First-principles data

| Crystal | Space group | System | Method | Result |
|---|---|---|---|---|
| CdCsSbCl₆ | P312 | - | HSE06 | theoretical direct band gap 4.413 eV |
| Al₂In₃As₅ | R3m | +3% axial strain in the [0001] direction | HSE06 | theoretical direct band gap 0.747 eV; strain energy 8.104 meV per atom; applied uniaxial stress (σ > 0 for tension) 3.306 GPa |
| CuKCl₂ | I4̄2d | (001) biaxial strain, ε = +1.5% | DD-RSH-CAM | theoretical direct band gap 5.227 eV |
| AgAuS₄ | P2/c | - | HSE06 | theoretical direct band gap 1.563 eV; reciprocal of the direction-averaged inverse hole effective mass 0.505 m₀ |